Within HISS, H interstitial near the amorphous HfO2/amorphous SiO2 interface (d = 5.5 Å from interface 2 into a-HfO2, bonding: 1 O (q = +2), 3 Hf (q = -1)) (remark: one site in one model; a metastable level in HSE06; the H stays a proton, with its electrons on the stack's own atoms; the same calculation in HSE06 missed its lab check) is found to have a 0/-1 trap level above the valence band edge of amorphous HfO2 of 3.27 eV.